With BEEF-vdW on rescaled rev-vdW-DF2 geometries, we obtain for Ni2Si(100) (δ phase, Ni termination) with Sc on one top-plane Ni site (unit cell with b < a < c) (remark: the same calculation in rev-vdW-DF2 missed its lab check on pure metals) an E_seg (vs. equivalent site 4.4 Å deep, negative when this site is preferred) of -1.07 eV.